crystal optics for second-harmonic generation (r2SCAN's bands, shifted to HSE06's gap) run on ordered Hf₀.₅Ti₀.₅O₂ (P2₁2₁2) finished: short-wavelength phase-matching limit of the SHG output = 411 nm, birefringence value (Δn) at λ = 1064 nm = 0.104, spatial walk-off in the optimum phase-matching direction for SHG of 1064 nm light = 2.8 deg